First-principles data

DFT (r2SCAN) run on monoclinic HfO2 [P2_1/c, No. 14], F_O–Ca_Hf, charge -1, on the O site with 3 Hf at 2.04 to 2.14 Å, atom: F with 2 Hf at 2.09 to 2.21 Å, 1 Ca at 2.24 Å and 2 O at 2.47 to 2.62 Å, part of the defect finished: ground-state q_Bader(F) = -0.79 e